compound & space group & system & theory & formation energy [eV/atom] & observed \\
\hline
Co₇Na₉NiO₃₂Tl₃W₆ & P1, triclinic & - & r2SCAN+U & -1.8 & - \\
MgGa2TiO6 & R3 & - & r²SCAN & -2.6 & - \\
RaTe₃ & P-42₁m, tetragonal & - & r2SCAN+rVV10 & -1.0 & - \\
cobalt(II) bromide & Pna2₁, orthorhombic & - & r2SCAN+rVV10 & -0.6 & CoBr2 (P-3m1): formation enthalpy -55.5 kcal/mol (298 K) \\
F₃In₂ & C2/m, monoclinic & - & r2SCAN+rVV10 & -2.3 & - \\
Fe₁₆Hf₃SbTi₄ & P-43m, cubic & - & r²SCAN & -0.2 & - \\
NiSbAs & Pbca & - & r²SCAN & -0.2 & - \\
Ni₂O₅Zn₂ & C2/m, monoclinic & - & r2SCAN+U & -1.3 & - \\
MnNi₂Sb₂V & F-43m, cubic & - & r²SCAN & -0.3 & - \\
MnN₄Th₂ & I4/mmm, tetragonal & - & GGA-PBEsol & -1.4 & - \\
AlFe₅H₄ & P-3m1, trigonal & - & r²SCAN & 0.0 & - \\
GeO₅Zn₃ & Pmn2₁, orthorhombic & - & r²SCAN & -1.7 & - \\
CuGa₃O₅ & P-6m2, hexagonal & non-spin-polarized & r²SCAN & -1.8 & - \\
NaO₆ReSi & P2₁/c, monoclinic & - & r²SCAN & -2.3 & - \\
C₂V₃ & C2/m, monoclinic & non-spin-polarized & r²SCAN & -0.6 & - \\
Bi₈O₄₂Ru₆Sr₇ & P3, trigonal & - & r²SCAN & -1.6 & - \\